GaIrO4 (I41md), neutral iridium-site vacancy (V_{Ir}), pure-element reservoirs, 24-atom supercell; r2SCAN+D3(BJ); formation energy E_f 8.54 eV
BaHg2 (Imma); MACE-MPA-0 (machine-learned potential); volume 33.3 Å³ per atom
AuRh2Zr2 (P4/mbm), (100) slab, 11.0 Å thin film; DFT (PBEsol); calculated band gap 0.00 eV
Mg6Ga2N (Fm-3m), (111) surface, 9.9 Å film; DFT (PBEsol); E_surf 0.78 J/m^2
SrH2F4 (Fddd); SevenNet-l3i5 (machine-learned potential); volume 12.9 Å³ per atom
OsPbBaO6 (P312), neutral oxygen interstitial (O_{i}), supercell of 27 atoms; HSE06 hybrid DFT; calculated max. energy gap near EF 1.075 eV; calculated E_LUMO − E_HOMO 1.075 eV
Zn2HgMgSe4 (I-42m); B3LYP; calculated max. energy gap near EF 2.239 eV; calculated E_LUMO − E_HOMO 2.239 eV
Mn7CrCo4Ge4 (P-43m); PBEsol+DMFT; largest persistent d-electron local moment in the paramagnet 2.712 Bohr magnetons; largest instantaneous d-electron local moment 3.055 Bohr magnetons
Bi2SnAu2 (P-1), gold-site cadmium (Cd_{Au}) (7-fold site), sublattice concentration 1/12; DFT (PBEsol); near-Fermi-level density of states (DOS, window half-width ≈ 0.4 eV) 0.459 states/eV per atom
Zn9ScMg2 (C2/m), neutral boron in an interstitial position (B_{i}), supercell of 36 atoms; r2SCAN+D3(BJ); near-Fermi-level density of states (DOS, window half-width ≈ 0.4 eV) 0.307 states/eV per atom
Cd2Mg2STe3 (Cm), (010) slab, 4.4 Å thin film; TASK; conduction band minimum below the vacuum level 2.19 eV
CuSc2Y (Cmcm); r2SCAN+rVV10; near-Fermi-level density of states (DOS, window half-width ≈ 0.2 eV) 0.947 states/eV per atom
SnHfO4 (Pmmm), neutral hafnium-site vacancy (V_{Hf}) (site 2 of 2), supercell of 24 atoms; DFT (PBEsol); calculated max. energy gap near EF 1.484 eV; calculated E_LUMO − E_HOMO 0.000 eV
TiTa2Sr3O9 (P-3m1); LAK; near-Fermi-level density of states (DOS, window half-width ≈ 0.4 eV) 0.237 states/eV per atom
trigonal ZrLi2F6, (10-10) slab, 12.9 Å thin film; HISS (remark: doubtful: it includes the strain energy of another functional's geometry); E_surf 0.28 J/m^2
MgMoFe4 (F-43m), neutral Mo-on-Fe antisite, 24-atom cell; DFT (PBEsol) (remark: doubtful); near-Fermi-level density of states (DOS, window half-width ≈ 0.4 eV) 1.020 states/eV per atom; electron spin polarization in an energy window around EF -6.49 %; net spin magnetic moment per cell 19.89 Bohr magnetons; largest local spin magnetic moment μ_spin 1.583 Bohr magnetons
ZrSSe (Pmn21), neutral selenium-site vacancy (V_{Se}) (site 2 of 2), supercell of 24 atoms; rVV10 (remark: doubtful: the moment doesn't fit the electron count, so bands are partly filled on this k-mesh); net spin magnetic moment per cell 1.766 Bohr magnetons; largest local spin magnetic moment μ_spin 0.243 Bohr magnetons
CoRu5NbTa (P4/mmm), cobalt-site iron (Fe_{Co}), sublattice concentration 1/4; HISS (remark: doubtful: the cell isn't fully relaxed); near-Fermi-level density of states (DOS, window half-width ≈ 0.4 eV) 0.486 states/eV per atom; electron spin polarization in an energy window around EF 12.07 %; net spin magnetic moment per cell 5.706 Bohr magnetons; largest local spin magnetic moment μ_spin 3.439 Bohr magnetons
MoNb2Se6 (C2/m); r2SCAN meta-GGA (remark: doubtful: it includes the strain energy of another functional's geometry); formation energy per atom -0.84 eV per atom
GaSrSi (P-6m2); r2SCAN meta-GGA; formation energy per atom -0.55 eV per atom
BeO (P42/mnm), Ge substituting for Be, 1 in 16; r2SCAN meta-GGA; photon energy at which the absorption coefficient reaches 10 μm⁻¹ 4.265 eV; R at 589 nm 8.268 %; refractive index n (λ = 589 nm) 1.807; k (589 nm) 0.000; refractive index n (λ = 193 nm) 1.796; k (193 nm) 0.057
ZnAg2I4 (Pmn21), zinc-site bismuth (Bi_{Zn}), sublattice concentration 1/4; HSE06 hybrid DFT (remark: doubtful: it includes the strain energy of another functional's geometry); substitutional energy 2.15 eV
Si3GeSn2 (P3m1); TM; near-Fermi-level density of states (DOS, window half-width ≈ 0.4 eV) 0.181 states/eV per atom
Bi2Ni3Te2, slab model of the (001) surface, about 12 Å thick, orientation given in the ordered crystal's axes, with phosphorus in place of the outermost bismuth; r2SCAN meta-GGA; near-Fermi-level density of states (DOS, window half-width ≈ 0.2 eV) 0.652 states/eV per atom